Simulation summary

With r2SCAN meta-GGA, we obtain for YB2C2 in Pbam a formation energy of -0.50 eV per atom. Calculations on K₂Hg₂CdS₄ in #60 with r2SCAN+rVV10 yield a formation energy of -0.83 eV per atom.